Computed values

We ran HSE06 on the (La(Zr)–Sc(Zr)) defect complex in m-zirconium(IV) oxide (remark: the host may rearrange around La_Zr–Sc_Zr(0)) and found that its (0/2-) charge transition level above the VBM is 1.41 eV and its (0/2-) charge transition level below the CBM is 3.80 eV.